{"compound": "Au4Cu (10-11) surface", "space_group": "R-3m", "system": "film thickness 7.6 Å", "method": "DFT-PBE", "mean distance to the nearest neighbour [Å]": 2.721, "distance between the film's outermost nuclei [Å]": 6.656, "shortest distance between two atoms [Å]": 2.608}
{"compound": "W3Ag2", "space_group": "Fmmm", "system": "(010) surface, 8.9 Å film", "method": "DFT-PBEsol", "mean distance to the nearest neighbour [Å]": 2.677, "distance between the film's outermost nuclei [Å]": 6.915, "shortest distance between two atoms [Å]": 2.567}
{"compound": "Zn2BVAs4 (100) surface", "space_group": "I-4", "system": "film thickness 13.4 Å", "method": "DFT-PBEsol", "mean distance to the nearest neighbour [Å]": 2.214, "distance between the film's outermost nuclei [Å]": 12.99, "shortest distance between two atoms [Å]": 2.060}
{"compound": "Hf2N2O (001) surface", "space_group": "C2/c", "system": "film thickness 9.6 Å", "method": "DFT-r2SCAN", "mean distance to the nearest neighbour [Å]": 2.026, "distance between the film's outermost nuclei [Å]": 8.351, "shortest distance between two atoms [Å]": 1.937}
{"compound": "AuCd-type MoPt (100) surface", "system": "film thickness 4.5 Å", "method": "DFT-PBE", "mean distance to the nearest neighbour [Å]": 2.621, "distance between the film's outermost nuclei [Å]": 2.344, "shortest distance between two atoms [Å]": 2.576}
{"compound": "MgScAlO4", "space_group": "R3m", "system": "(11-20) surface, 4.9 Å film", "method": "DFT-PBE", "mean distance to the nearest neighbour [Å]": 1.908, "distance between the film's outermost nuclei [Å]": 3.514, "shortest distance between two atoms [Å]": 1.802}
{"compound": "HfZrC2", "space_group": "R-3m", "system": "(11-20) surface, 8.3 Å film", "method": "DFT-PBE", "mean distance to the nearest neighbour [Å]": 2.255, "distance between the film's outermost nuclei [Å]": 6.489, "shortest distance between two atoms [Å]": 2.188}
{"compound": "MnP-type NiSi", "space_group": "Pnma", "system": "(100) surface, 7.6 Å film", "method": "DFT-PBEsol", "mean distance to the nearest neighbour [Å]": 2.263, "distance between the film's outermost nuclei [Å]": 6.628, "shortest distance between two atoms [Å]": 2.230}
{"compound": "CoFe3 (110) surface", "space_group": "P4/mmm", "system": "film thickness 7.9 Å", "method": "DFT-PBEsol", "mean distance to the nearest neighbour [Å]": 2.387, "distance between the film's outermost nuclei [Å]": 5.938, "shortest distance between two atoms [Å]": 2.342}
{"compound": "orthorhombic Ti3Sn (001) surface", "system": "film thickness 9.5 Å", "method": "DFT-PBE", "mean distance to the nearest neighbour [Å]": 2.789, "distance between the film's outermost nuclei [Å]": 7.689, "shortest distance between two atoms [Å]": 2.754}
{"compound": "Si2N2O", "system": "(110) film, around 14 angstroms thick, outermost nitrogen swapped out for phosphorus", "method": "DFT (LDA)", "mean distance to the nearest neighbour [Å]": 1.687, "height between the outermost atoms [Å]": 13.98, "distance from a replaced site to the nearest atom of the rest of the film [Å]": 2.099}
{"compound": "ZrSnTi2Se8", "system": "sheet", "method": "DFT-PBE", "mean distance to the nearest neighbour [Å]": 2.611, "height between the outermost atoms [Å]": 3.179, "lattice constant a [Å]": 7.383, "lattice constant b [Å]": 12.94, "mean distance from Zr to its 6 nearest neighbours [Å]": 2.692, "mean distance from Sn to its 6 nearest neighbours [Å]": 2.730}
{"compound": "CdCl2-type CoCl2", "system": "sheet, number of layers: 3", "method": "rev-vdW-DF2", "mean distance to the nearest neighbour [Å]": 2.415, "height between the outermost atoms [Å]": 14.22, "mean spacing of the layers [Å]": 5.764}
{"compound": "PbSnBr6", "space_group": "R3", "system": "sheet, 1 ML", "method": "PBE+D3(BJ)", "mean distance to the nearest neighbour [Å]": 2.693, "height between the outermost atoms [Å]": 3.123, "lattice constant a [Å]": 7.196}
{"compound": "Cd3HgS2Se2", "space_group": "Cm", "system": "(010) surface, 6.5 Å film", "method": "DFT-PBE", "mean distance to the nearest neighbour [Å]": 2.554, "distance between the film's outermost nuclei [Å]": 4.775, "shortest distance between two atoms [Å]": 2.476}
{"compound": "ordered Ga0.2Al0.8P (100) surface", "space_group": "Imm2", "system": "film thickness 5.8 Å", "method": "DFT-r2SCAN", "mean distance to the nearest neighbour [Å]": 2.335, "distance between the film's outermost nuclei [Å]": 4.247, "shortest distance between two atoms [Å]": 2.314}
{"compound": "Cd3Hg2S4Se (11-20) surface", "space_group": "R3m", "system": "film thickness 4.2 Å", "method": "DFT-PBE", "mean distance to the nearest neighbour [Å]": 2.496, "distance between the film's outermost nuclei [Å]": 2.794, "shortest distance between two atoms [Å]": 2.478}
{"compound": "CdAl2 (100) surface", "space_group": "Immm", "system": "film thickness 7.2 Å", "method": "DFT-PBEsol", "mean distance to the nearest neighbour [Å]": 2.769, "distance between the film's outermost nuclei [Å]": 5.832, "shortest distance between two atoms [Å]": 2.718}
{"compound": "IrCoSi2", "space_group": "P21", "system": "(100) surface, 13.7 Å film", "method": "DFT-PBEsol", "mean distance to the nearest neighbour [Å]": 2.326, "distance between the film's outermost nuclei [Å]": 12.67, "shortest distance between two atoms [Å]": 2.260}
{"compound": "4H-ZnS (11-20) surface", "system": "film thickness 9.5 Å", "method": "DFT-PBEsol", "mean distance to the nearest neighbour [Å]": 2.275, "distance between the film's outermost nuclei [Å]": 7.881, "shortest distance between two atoms [Å]": 2.233}
{"compound": "Bi3SbTe6", "space_group": "Pm", "system": "sheet, 1 layer", "method": "r2SCAN+D3(BJ)", "mean distance to the nearest neighbour [Å]": 3.054, "height between the outermost atoms [Å]": 7.531, "lattice constant a [Å]": 4.343, "lattice constant b [Å]": 7.535}
{"compound": "SbAs (11-20) surface", "space_group": "R3m", "system": "film thickness 10.1 Å", "method": "DFT (LDA)", "mean distance to the nearest neighbour [Å]": 2.624, "distance between the film's outermost nuclei [Å]": 7.808, "shortest distance between two atoms [Å]": 2.544}
{"compound": "O3-NaCoO2 (11-20) surface", "space_group": "R-3m", "system": "film thickness 7.2 Å", "method": "DFT-PBEsol", "mean distance to the nearest neighbour [Å]": 1.977, "distance between the film's outermost nuclei [Å]": 6.454, "shortest distance between two atoms [Å]": 1.827}
{"compound": "NbWReS6", "space_group": "Cm", "system": "sheet, 1 layer", "method": "PBE+D3(BJ)", "mean distance to the nearest neighbour [Å]": 2.403, "height between the outermost atoms [Å]": 3.219, "lattice constant a [Å]": 3.174, "lattice constant b [Å]": 16.48}